Computed values

Task: estimate the PBEsol on HSE06 geometries result for a Si–Ti defect pair (SiHf–TiHf) in HfO4Si (space group I41/amd) (charge +1, spin 1/2, about C1 symmetry, nucleus: O with 1 Si at 1.64 Å and 2 Hf at 2.14 to 2.24 Å, 2.54 Å from the atom with the most spin) (remark: the sign means little, as η is near 1).
Answer: quadrupole coupling eQVzz/h of ¹⁷O -1.90 MHz

Q: What does r2SCAN on HSE06 geometries give for a N–O defect pair (NC–OC) in C (space group Fd-3m) (charge 0, spin 1/2, about Cs symmetry, nucleus: O with 2 C at 1.39 Å, part of the defect, 2.01 Å from the atom with the most spin)?
A: The quadrupole coupling eQVzz/h of ¹⁷O is -12.8 MHz and the net spin on the atom (in its Voronoi cell) is 0.098 electrons.